DFT results

Calculations on Ni5Al2 (space group #166) with HSE06 yield a volume of 11.2 Å³ per atom.